DFT results

Compound & System & Theory & Remark & Quadrupole interaction constant C_Q of the ⁷¹Ga nucleus [MHz] \\
\hline
InGaZnO$_{4}$ (amorphous, quench rate = 3 K/ps) & Ga atom (bonded to 4 O at 1.81 to 1.86 Å), defect-free, quenched sample 4 & HSE06 on r2SCAN geometries & such values missed their lab check; a learned potential made the glass & -15.2 \\